Calculated properties

| formula | symmetry | case | theory | remark | result |
|---|---|---|---|---|---|
| a-HfO$_{2}$ between two TiN(001) contacts (5.2 extra O/nm²) | - | Ti atom (bonded to 1 H at 1.78 Å and 6 N at 2.05 to 2.18 Å; bonded to the added H; 2.2 Å into the electrode from the electrode's outer plane) at interstitial H (3.2 Å into the electrode from the electrode's outer plane) in a stack | DFT (r2SCAN) | one small model of the interface; the stack has a lower, rebuilt form | titanium net charge from Bader partitioning of the ground-state density 1.85 e |
| bare (001) surface of C54-TiSi$_{2}$ | - | surface Ti atom (bonded to H and 7 Si, and to C and Al of the adsorbate; 0.1 Å above the adsorbate-free surface's top heavy atom) beside intact adsorbed AlMe2Cl, coverage 0.64 per nm² | r2SCAN on r2SCAN+rVV10 geometries | the thin slab distorts; the surface is metastable, as it has a lower form; at best metastable, as a reacted form is lower | atoms-in-molecules (AIM) charge on Ti in the ground state 1.31 e; Bader charge on core-ionised Ti, counting the hole's positive charge 0.91 e |
| clean TiN(100) | - | surface Ti atom (bonded to 5 N, and to O of the adsorbate; 0.1 Å below the adsorbate-free surface's top heavy atom) beside intact adsorbed AlMe2(OiPr), coverage 0.86 per nm² | r2SCAN on r2SCAN+rVV10 geometries | - | atoms-in-molecules (AIM) charge on Ti in the ground state 1.89 e; Bader charge on core-ionised Ti, counting the hole's positive charge 1.51 e |
| ruthenium metal (Ru) | Fm$\bar{3}$m | titanium on a ruthenium site at a coherent twin boundary (CTB) on (111) | DFT (r2SCAN) | - | net atomic charge of Ti from Bader analysis, site nearest the fault plane 1.46 e; nearest-neighbour distance of Ti at the site closest to the fault plane 2.68 Å; Bader charge of Ti far from the fault 1.46 e; distance between Ti and its closest neighboring atom, far from the fault 2.705 Å; relaxation volume far from the fault 2.1 Å³ |